First-principles data

At the r²SCAN+rVV10 level, Ag2(NH3)4SO4 in P-421c shows a principal EFG component V<sub>zz</sub> at the Ag site of -26.0 ×10²¹ V/m², a quadrupole asymmetry parameter for silver of 0.05, a principal EFG component V<sub>zz</sub> at the O site of 13.2 ×10²¹ V/m², a quadrupole asymmetry parameter for oxygen of 0.03, an absolute value of eQV_zz/h at the oxygen nucleus of 8.16 MHz and a frequency of the uppermost O NQR line of 2.45 MHz.
At the r²SCAN+rVV10 level, Cs<sub>3</sub>K<sub>2</sub>CuSb<sub>2</sub> in No. 166 shows a principal EFG component V<sub>zz</sub> at the K site of 0.70 ×10²¹ V/m², a quadrupole asymmetry parameter for potassium of 0.00, an absolute value of eQV_zz/h at the potassium nucleus of 1.02 MHz, a frequency of the uppermost K NQR line of 0.510 MHz, a principal EFG component V<sub>zz</sub> at the Cu site of -9.13 ×10²¹ V/m² and a quadrupole asymmetry parameter for copper of 0.00.
At the r2SCAN meta-GGA level, Ta<sub>2</sub>Ru<sub>5</sub>P in No. 55 shows a principal EFG component V<sub>zz</sub> at the Ta site of -10.1 ×10²¹ V/m², a quadrupole asymmetry parameter for tantalum of 0.03, an absolute value of eQV_zz/h at the tantalum nucleus of 773 MHz, a frequency of the uppermost Ta NQR line of 166 MHz, a principal EFG component V<sub>zz</sub> at the P site of 4.75 ×10²¹ V/m² and a quadrupole asymmetry parameter for phosphorus of 0.41.
At the r2SCAN meta-GGA level, HfFe4In in F-43m shows a principal EFG component V<sub>zz</sub> at the Hf site of 0.00 ×10²¹ V/m², a principal EFG component V<sub>zz</sub> at the Fe site of -8.12 ×10²¹ V/m², a quadrupole asymmetry parameter for iron of 0.00 and a principal EFG component V<sub>zz</sub> at the In site of 0.00 ×10²¹ V/m².
At the r²SCAN+U+rVV10 level, Tl2GaTiCl6 in P-1 shows a principal EFG component V<sub>zz</sub> at the Tl site of 3.50 ×10²¹ V/m², a quadrupole asymmetry parameter for thallium of 0.11, a principal EFG component V<sub>zz</sub> at the Ga site of 1.32 ×10²¹ V/m², a quadrupole asymmetry parameter for gallium of 0.12, an absolute value of eQV_zz/h at the gallium nucleus of 5.44 MHz and a frequency of the uppermost Ga NQR line of 2.73 MHz.
At the r2SCAN meta-GGA level, K<sub>3</sub>Ac<sub>2</sub>BiO<sub>6</sub> in No. 12 shows a principal EFG component V<sub>zz</sub> at the Bi site of -0.52 ×10²¹ V/m², a quadrupole asymmetry parameter for bismuth of 0.70, an absolute value of eQV_zz/h at the bismuth nucleus of 5.32 MHz, a frequency of the uppermost Bi NQR line of 0.850 MHz, a principal EFG component V<sub>zz</sub> at the Ac site of 42.2 ×10²¹ V/m² and a quadrupole asymmetry parameter for actinium of 0.03.
At the r2SCAN meta-GGA level, BaAg<sub>2</sub>CrS<sub>4</sub> in No. 23 shows a principal EFG component V<sub>zz</sub> at the Ag site of -13.5 ×10²¹ V/m², a quadrupole asymmetry parameter for silver of 0.40, a principal EFG component V<sub>zz</sub> at the Ba site of -4.06 ×10²¹ V/m², a quadrupole asymmetry parameter for barium of 0.62, an absolute value of eQV_zz/h at the barium nucleus of 23.1 MHz and a frequency of the uppermost Ba NQR line of 12.3 MHz.
At the r2SCAN meta-GGA level, Sr3ZnTa2O9 in P-3m1 shows a principal EFG component V<sub>zz</sub> at the Zn site of -0.55 ×10²¹ V/m², a quadrupole asymmetry parameter for zinc of 0.00, an absolute value of eQV_zz/h at the zinc nucleus of 1.64 MHz, a frequency of the uppermost Zn NQR line of 0.491 MHz, a principal EFG component V<sub>zz</sub> at the Ta site of 2.88 ×10²¹ V/m² and a quadrupole asymmetry parameter for tantalum of 0.00.
At the r2SCAN meta-GGA level, Zr<sub>6</sub>WIr<sub>5</sub> in No. 71 shows a principal EFG component V<sub>zz</sub> at the W site of -1.25 ×10²¹ V/m² and a quadrupole asymmetry parameter for tungsten of 0.93.
According to r2SCAN meta-GGA, CaNiAg in Imma has a principal EFG component V<sub>zz</sub> at the Ca site of -0.18 ×10²¹ V/m², a quadrupole asymmetry parameter for calcium of 0.97, an absolute value of eQV_zz/h at the calcium nucleus of 0.178 MHz, a frequency of the uppermost Ca NQR line of 0.034 MHz, a principal EFG component V<sub>zz</sub> at the Ni site of -2.46 ×10²¹ V/m² and a quadrupole asymmetry parameter for nickel of 0.61.
At the r²SCAN+rVV10 level, C<sub>10</sub>H<sub>24</sub>Br<sub>2</sub>GeP<sub>2</sub> in No. 15 shows a principal EFG component V<sub>zz</sub> at the Ge site of -14.0 ×10²¹ V/m², a quadrupole asymmetry parameter for germanium of 0.96, an absolute value of eQV_zz/h at the germanium nucleus of 66.5 MHz, a frequency of the uppermost Ge NQR line of 10.2 MHz, a principal EFG component V<sub>zz</sub> at the P site of -3.72 ×10²¹ V/m² and a quadrupole asymmetry parameter for phosphorus of 0.32.
At the r2SCAN meta-GGA level, LiMgPd<sub>2</sub>Al<sub>2</sub> in No. 164 shows a principal EFG component V<sub>zz</sub> at the Al site of -1.23 ×10²¹ V/m², a quadrupole asymmetry parameter for aluminum of 0.00, an absolute value of eQV_zz/h at the aluminum nucleus of 4.35 MHz and a frequency of the uppermost Al NQR line of 1.31 MHz.
According to r²SCAN+rVV10, Ba<sub>3</sub>Zn<sub>2</sub>Sb<sub>4</sub> in No. 12 has a principal EFG component V<sub>zz</sub> at the Zn site of -1.35 ×10²¹ V/m², a quadrupole asymmetry parameter for zinc of 0.44, an absolute value of eQV_zz/h at the zinc nucleus of 3.97 MHz and a frequency of the uppermost Zn NQR line of 1.15 MHz.
At the r²SCAN+rVV10 level, BaCuSb2 in Cmcm shows a principal EFG component V<sub>zz</sub> at the Ba site of 1.38 ×10²¹ V/m², a quadrupole asymmetry parameter for barium of 0.31, an absolute value of eQV_zz/h at the barium nucleus of 7.86 MHz, a frequency of the uppermost Ba NQR line of 3.99 MHz, a principal EFG component V<sub>zz</sub> at the Cu site of 1.03 ×10²¹ V/m² and a quadrupole asymmetry parameter for copper of 0.44.
According to r2SCAN meta-GGA, sodium yttrium carbonate in No. 15 has a principal EFG component V<sub>zz</sub> at the Na site of -0.74 ×10²¹ V/m², a quadrupole asymmetry parameter for sodium of 0.31, an absolute value of eQV_zz/h at the sodium nucleus of 1.85 MHz, a frequency of the uppermost Na NQR line of 0.940 MHz, a principal EFG component V<sub>zz</sub> at the Y site of 5.08 ×10²¹ V/m² and a quadrupole asymmetry parameter for yttrium of 0.04.
At the r2SCAN meta-GGA level, Li3Al2 in R-3m shows a principal EFG component V<sub>zz</sub> at the Al site of 0.73 ×10²¹ V/m², a quadrupole asymmetry parameter for aluminum of 0.00, an absolute value of eQV_zz/h at the aluminum nucleus of 2.60 MHz and a frequency of the uppermost Al NQR line of 0.780 MHz.
At the r2SCAN meta-GGA level, Ca<sub>2</sub>GeS<sub>4</sub> in No. 40 shows a principal EFG component V<sub>zz</sub> at the Ge site of 1.97 ×10²¹ V/m², a quadrupole asymmetry parameter for germanium of 0.17, an absolute value of eQV_zz/h at the germanium nucleus of 9.33 MHz and a frequency of the uppermost Ge NQR line of 1.55 MHz.
At the r2SCAN meta-GGA level, Rb<sub>3</sub>Ag<sub>2</sub>CaF<sub>9</sub> in No. 164 shows a principal EFG component V<sub>zz</sub> at the Ag site of 4.33 ×10²¹ V/m², a quadrupole asymmetry parameter for silver of 0.03, a principal EFG component V<sub>zz</sub> at the Ca site of 0.68 ×10²¹ V/m², a quadrupole asymmetry parameter for calcium of 0.64, an absolute value of eQV_zz/h at the calcium nucleus of 0.668 MHz and a frequency of the uppermost Ca NQR line of 0.137 MHz.
According to r2SCAN meta-GGA, Nb<sub>3</sub>PdAu in No. 107 has a principal EFG component V<sub>zz</sub> at the Pd site of -5.52 ×10²¹ V/m², a quadrupole asymmetry parameter for palladium of 0.00, an absolute value of eQV_zz/h at the palladium nucleus of 88.1 MHz and a frequency of the uppermost Pd NQR line of 26.4 MHz.
According to r2SCAN meta-GGA, FePt<sub>6</sub>Ga in No. 123 has a principal EFG component V<sub>zz</sub> at the Fe site of -0.80 ×10²¹ V/m², a quadrupole asymmetry parameter for iron of 0.40, a principal EFG component V<sub>zz</sub> at the Ga site of 0.22 ×10²¹ V/m², a quadrupole asymmetry parameter for gallium of 0.39, an absolute value of eQV_zz/h at the gallium nucleus of 0.928 MHz and a frequency of the uppermost Ga NQR line of 0.476 MHz.
According to r²SCAN+U, Tl2CdNiF6 in Fm-3m has a principal EFG component V<sub>zz</sub> at the Tl site of -0.005 ×10²¹ V/m², a quadrupole asymmetry parameter for thallium of 0.00, a principal EFG component V<sub>zz</sub> at the Cd site of 0.016 ×10²¹ V/m², a quadrupole asymmetry parameter for cadmium of 0.00, a principal EFG component V<sub>zz</sub> at the Ni site of 0.00 ×10²¹ V/m² and a principal EFG component V<sub>zz</sub> at the F site of 8.84 ×10²¹ V/m².
According to r2SCAN meta-GGA, YHf<sub>3</sub>Zr<sub>2</sub>N<sub>6</sub> in No. 12 has a principal EFG component V<sub>zz</sub> at the Y site of -2.45 ×10²¹ V/m², a quadrupole asymmetry parameter for yttrium of 0.52, a principal EFG component V<sub>zz</sub> at the Zr site of -1.54 ×10²¹ V/m², a quadrupole asymmetry parameter for zirconium of 0.04, an absolute value of eQV_zz/h at the zirconium nucleus of 6.53 MHz and a frequency of the uppermost Zr NQR line of 1.96 MHz.
According to r²SCAN+rVV10, RbK2NaCl4 in Cmcm has a principal EFG component V<sub>zz</sub> at the Rb site of -1.84 ×10²¹ V/m², a quadrupole asymmetry parameter for rubidium of 0.24, an absolute value of eQV_zz/h at the rubidium nucleus of 5.95 MHz, a frequency of the uppermost Rb NQR line of 3.00 MHz, a principal EFG component V<sub>zz</sub> at the K site of 0.89 ×10²¹ V/m² and a quadrupole asymmetry parameter for potassium of 0.23.
At the r2SCAN meta-GGA level, BaLa(BO<sub>3</sub>)<sub>2</sub> in No. 15 shows a principal EFG component V<sub>zz</sub> at the Ba site of -3.71 ×10²¹ V/m², a quadrupole asymmetry parameter for barium of 0.68, an absolute value of eQV_zz/h at the barium nucleus of 21.2 MHz, a frequency of the uppermost Ba NQR line of 11.4 MHz, a principal EFG component V<sub>zz</sub> at the La site of -8.15 ×10²¹ V/m² and a quadrupole asymmetry parameter for lanthanum of 0.60.